Calculated properties

| compound | system | functional | remark | result |
|---|---|---|---|---|
| bare Cu(111) | Si atom (in SiH2; bonded to 2 H, and to 3 Cu of the surface) of the adsorbed product of the step SiH3* → SiH2* + H* (earlier: SiH4 dissociates at its bond to H), coverage 1.14 per nm² | PBEsol ΔSCF on r2SCAN+rVV10 geometries | not checked against measurements; the product may have lower forms | shift in Si 2p3/2 core ionisation energy (binding energy plus adsorbate-free surface work function) relative to silicon attached to 4 H in SiH4 gas -2.83 eV |
| fluorinated (001)-oriented m-HfO2 slab with 7.6 bridge-bonded F atoms per nm² | Si atom (bonded to 3 H and Si; 2.1 Å above the adsorbate-free surface's top heavy atom) of intact adsorbed Si2H6, θ = 0.95 nm⁻² | r2SCAN ΔSCF on r2SCAN+rVV10 geometries | not checked against measurements; one of several forms of this termination; the surface is metastable, as it has a lower form | ΔBE(Si 2p3/2) vs. Si bonded to 3 H and Si in Si2H6(g) -0.30 eV; Si 2p3/2 BE shift due to initial-state effects (ref. Si bound to 3 H and Si in Si2H6 vapour) 0.90 eV; final-state contribution to the Si 2p3/2 core-level shift relative to Si bonded to 3 H and Si in gas-phase Si2H6 -1.20 eV |
| pristine (10-10)-oriented slab of wurtzite-phase ZnO | Si atom (in H4Si2; bonded to 2 H and Si, and to O of the surface; one of 2 alike) of reacted Si2H6 (split into H4Si2 (on O and Zn) and 2 × H (on Zn)), θ = 0.75 nm⁻² | HSE06 ΔSCF on r2SCAN+rVV10 geometries | not checked against measurements; other products may be lower | ΔBE(Si 2p3/2) vs. Si bonded to 3 H and Si in Si2H6(g) -0.09 eV |
| bare Mo(110) slab | Si atom (bonded to 2 H and 2 N, and to 4 Mo of the surface) of intact adsorbed SiH2(NEt2)2, θ = 0.65 nm⁻² | PBEsol ΔSCF on r2SCAN+rVV10 geometries | not checked against measurements; at best metastable, as a reacted form is lower | core-level Si 2p3/2 binding-energy shift (relative to Si bonded to 2 H and 2 N in gaseous SiH2(NEt2)2, after adding the adsorbate-free surface's work function) -0.65 eV |
| bare Pt(111) slab | Si atom (in SiH; bonded to H, and to 3 Pt of the surface) of reacted SiH2I2 (split into SiH (on Pt), H (on Pt) and 2 × I (on Pt)), θ = 0.94 nm⁻² | r2SCAN ΔSCF on r2SCAN+rVV10 geometries | not checked against measurements; other products may be lower | Si 2p3/2 CLS (reference: Si bonded to 2 H and 2 I in SiH2I2 gas, adsorbate-free surface WF added) -2.63 eV; Si 2p3/2 initial-state CLS (vs. Si bonded to 2 H and 2 I in gas-phase SiH2I2, adsorbate-free surface work function added) 0.28 eV; final-state (screening) part of the Si 2p3/2 shift (relative to Si bonded to 2 H and 2 I in gaseous SiH2I2, after adding the adsorbate-free surface's work function) -2.91 eV |
| unpassivated germanium (100) in the p(2×2) tilted-dimer structure | Si atom (bonded to H and 3 N) of intact adsorbed SiH(NMe2)3, θ = 0.78 nm⁻² | HSE06 ΔSCF on r2SCAN+rVV10 geometries | not checked against measurements | Si 2p3/2 binding energy shift referenced to Si bonded to H and 3 N in gaseous SiH(NMe2)3 1.26 eV |
| clean GaN(10-10) slab | Si atom (in H4Si2; bonded to 2 H and Si, and to N of the surface; one of 2 alike) of reacted Si2H6 (split into H4Si2 (on N) and 2 × H (on Ga)), θ = 1.01 nm⁻² | HSE06 ΔSCF on r2SCAN+rVV10 geometries | not checked against measurements; other products may be lower | ΔBE(Si 2p3/2) vs. Si bonded to 3 H and Si in Si2H6(g) -0.52 eV |
| hydroxylated (0001) slab of hexagonal La2O3 (OH coverage: 10.0 nm⁻²) | Si atom (in Cl5Si2; bonded to 2 Cl and Si, and to O of the surface) of the adsorbed product of the step O-H* + Si2Cl6 → O-Si(SiCl3)Cl2* + HCl (SiCl3 = trichlorosilyl), θ = 0.83 nm⁻² | PBEsol ΔSCF on r2SCAN+rVV10 geometries | not checked against measurements; one of several forms of this termination; the surface is metastable, as it has a lower form; the product may have lower forms; a little less sure, as it converged slowly | ΔBE(Si 2p3/2) vs. Si bonded to 3 Cl and Si in Si2Cl6(g) -3.71 eV |
| Si(100)-(2×1) slab with one NH2 at the same end of every dimer in a row and one H at the opposite end | Si atom (bonded to 4 Cl, and to N of the surface) of intact adsorbed SiCl4, θ = 0.85 nm⁻² | r2SCAN ΔSCF on r2SCAN+rVV10 geometries | not checked against measurements; less sure, as electrons probably drifted into a level that the hole pulls down | Si 2p3/2 binding energy shift relative to Si bonded to 4 Cl in gas-phase SiCl4 -2.65 eV; Si 2p3/2 BE shift due to final-state effects, referenced to Si with 4 bonded Cl neighbors in SiCl4 vapor -1.73 eV |